## Au₅Ti₂As₂ (space group Pmc2₁, no. 26)
r²SCAN+rVV10 results
total magnetic moment per atom: 0.00 μ_B/atom

## PdRh₃Fe₄ (space group P4/nmm, no. 129)
r²SCAN results
total magnetic moment per atom: 2.07 μ_B/atom

## MgSiF6 (space group R-3)
r²SCAN results
mass per unit volume: 3.08 g/cm^3
formation energy with respect to competing phases: -60 meV per atom
cohesion energy: 5.07 eV/atom

## Mn₃Te₄ (space group P4̄3m, no. 215)
r²SCAN results
formation energy from the elements: -0.37 eV/atom

## MnVO3 (space group Cmcm)
PBEsol+DMFT at 600 K, paramagnetic results
maximum DMFT instantaneous local moment √⟨m_z²⟩: 4.84 Bohr magnetons
largest long-lived local moment along one axis in paramagnetic DMFT: 4.82 Bohr magnetons
DMFT band gap in the paramagnetic phase: 1.8 eV

## Mo₂TiN₄ (space group Cm, no. 8)
r²SCAN results
bulk elastic modulus: 261 GPa

## Rh₂FeCuO₅ (space group P6̄m2, no. 187)
r²SCAN+U results
formation energy with respect to competing phases: 20 meV per atom

## ordered In₂.₅Al₀.₅O₂ (space group R3̄m, no. 166)
r²SCAN results
formation energy from the elements: -1.40 eV/atom